Computed values

| Crystal | System | Theory | Remark | Ir 4f7/2 XPS peak position on a Fermi-referenced binding-energy scale calibrated with one measured line [eV] | XPS chemical shift of Ir 4f7/2 from the substrate component [eV] |
|---|---|---|---|---|---|
| bare Ir(111) surface | surface Ir atom (bonded to 9 Ir, and to O and Ru of the adsorbate; 0.1 Å above the adsorbate-free surface's top heavy atom) beside reacted RuO4 (split into O3Ru (on Ir) and O (on Ir)), adsorbed at a surface density of 0.98 × 10¹⁴ per cm² | RPBE ΔSCF on r²SCAN+rVV10 geometries | its lab check passed, but had no case like this; other products may be lower | 60.70 | -0.11 |